We ran DFT (r2SCAN) on Ba2Hf7O16 (R-3) (at 600 K) and found that its lattice thermal conductivity κL is 2.6 W/m-K, its lattice contribution to thermal conductivity in the isotopically pure limit is 2.6 W/m-K, its lattice contribution to the thermal conductivity with 100 nm grains is 2.2 W/m-K, its lattice thermal diffusivity is 0.87 mm²/s, its constant-volume heat capacity is 2.99 MJ/(m³ K) and its heat-capacity-weighted relative anharmonic linewidth (% of phonon frequency) is 5.8.
We ran DFT (r2SCAN) on YSc3(BO3)4 (P-1) (at 600 K) and found that its 50% quantile of the κL-weighted phonon frequency distribution for a 100 nm grain size is 113 cm-1 and its 90% quantile of the κL-weighted phonon frequency distribution for a 100 nm grain size is 312 cm-1.
We ran r²SCAN+U on Li2MnSiO4 (Pmn2_1) (at 600 K) and found that its 50% quantile of the κL-weighted phonon frequency distribution for a 100 nm grain size is 85 cm-1 and its 90% quantile of the κL-weighted phonon frequency distribution for a 100 nm grain size is 233 cm-1.
When holes in Ga2Te2Se (Cc) is calculated with r²SCAN + SOC, the max. power factor/τ (Seebeck magnitude ≥ 100 μV/K, T = 300 K) is 3.6 ×10¹⁰ W/(m K² s).
We ran r²SCAN+U on GdMnO3 (Pnma) (at 300 K) and found that its lattice contribution to the thermal conductivity along a within one grain of size 100 nm is 3.4 W/m-K, its lattice contribution to the thermal conductivity along b within one grain of size 100 nm is 5.0 W/m-K and its κL along c in a single 100 nm grain is 3.7 W/m-K.
We ran r²SCAN + SOC on YWC2 (Pnma) (remark: The undoped crystal's own electrons and holes change the coefficient by 10 μV/K or more up to 10²¹ per cm³ at 300 K, up to 10²¹ at 600 K and up to 10²¹ at 900 K, and the second set's often at heavier doping and lower temperature too. Those values, of which some even have their sign reversed, hang on the overlap, and on giving electrons and holes the same relaxation time. r2SCAN can close a real gap. HSE06 gives these bands no gap) and found that its conductivity-to-relaxation-time ratio (undoped, c direction, 300 K) is 180 ×10¹⁸ per Ω m s, its conductivity-to-relaxation-time ratio (undoped, c direction, 600 K) is 180 ×10¹⁸ per Ω m s and its conductivity-to-relaxation-time ratio (undoped, c direction, 900 K) is 180 ×10¹⁸ per Ω m s.
We ran r²SCAN+U on layered Li2MnO3 (C2/m) (at 300 K) and found that its 50% quantile of the κL-weighted phonon frequency distribution for a 100 nm grain size is 142 cm-1 and its 90% quantile of the κL-weighted phonon frequency distribution for a 100 nm grain size is 363 cm-1.
When ordered inverse spinel Zn2SnO4 (P4_122) is calculated with DFT (r2SCAN), the electron Fröhlich parameter αe is 1.10, the polaron binding energy for electrons is 74 meV, the polaron-renormalized electron effective mass is 0.30 m0 and the effective LO phonon energy ħω_LO is 67 meV.